Calculated properties

Task: estimate the PBE+D3(BJ) result for a sheet of α-SnO (space group P4/nmm) (3 layers).
Answer: ionization energy 4.30 eV
In the lab, SnO (P4/nmm) shows an ionisation energy of 4.65 eV (film, p-type, measured in air, photoelectron spectroscopy in air).

Task: estimate the DFT-LDA result for the (0001) surface of hexagonal Fe₃Ge (8.3 Å slab) (remark: doubtful: it includes the strain energy of another functional's geometry).
Answer: surface energy 2.09 J/m2

Q: What does GGA-PBEsol give for SnGeSi₂O₈ (space group P-1)?
A: The bulk modulus is 245 GPa.

Task: estimate the DFT-LDA result for a 2D sheet of alpha-MoO₃ (space group Pnma) (layer count 1).
Answer: cleavage energy 0.41 J/m2